When MgSnN2 [Pna21] is calculated with DFT-LDA, the volume per atom is 13.6 Å³ per atom.